Calculated properties

Crystal & Space group & System & Functional & Remark & Work function φ [eV] \\
\hline
YAu6Al & C2/m & (010) surface, 6.5 Å film & DFT-r2SCAN & - & 4.54 \\
BaRhIrSn2 & I-4m2, no. 119 & (100) surface plane, 6.7 Å thin film & DFT-HSE06 & - & 3.50 \\
Ta4In & C2/m, no. 12 & (100) surface plane, 20.3 Å thin film & MVS & - & 4.15 \\
TiIrZnGa & F-43m & (110) surface, 10.8 Å film & DFT-PBEsol & - & 4.53 \\
BaSrPtGe & R3m, no. 160 & (11-20) surface plane, 11.0 Å thin film & DFT-PBEsol & - & 2.87 \\
ScMnGe & P4/nmm, no. 129 & (001) surface plane, 13.4 Å thin film & BEEF-vdW & - & 3.38 \\
Cr2Pd2C & R-3m, no. 166 & (10-11) surface plane, 4.8 Å thin film & DFT-HSE06 & doubtful & 4.42 \\
SrAu4ZnIn & I-4m2, no. 119 & (100) surface plane, 10.6 Å thin film & HISS & - & 4.54 \\
Rh2Sn3 & P63/mmc, no. 194 & (11-20) surface plane, 6.3 Å thin film & DFT-r2SCAN & - & 4.60 \\
MgTiCuIn & P4mm, no. 99 & (110) surface plane, 8.5 Å thin film & BEEF-vdW & - & 4.18 \\
RhNi4Al5 & P4/mmm, no. 123 & (110) surface plane, 4.1 Å thin film & r2SCAN+rVV10 & - & 4.87 \\
Ru2CoAl3 & P4/mmm & (101) surface, 8.4 Å film & r2SCAN+SOC & doubtful & 3.99 \\